Calculated properties

With r²SCAN, we obtain for Ge on Ga's site with added H near the interface of amorphous Al2O3 on amorphous InGaZnO4 (2.2 Å into the amorphous InGaZnO4 from interface 1) (remark: one site in one model; includes a wider rearrangement of the stack; not checked against measurements) a H binding energy relative to interstitial H 4.7 Å into a-InGaZnO4, positive if bound, EF at the VBM of a-InGaZnO4 of -0.22 eV, a binding energy versus interstitial H 4.7 Å into amorphous InGaZnO4, positive if bound, EF at the center of the a-InGaZnO4 band gap of -0.22 eV and an energy to release H to an interstitial site 4.7 Å into amorphous InGaZnO4, Fermi level at the CBM of amorphous InGaZnO4 of -0.22 eV.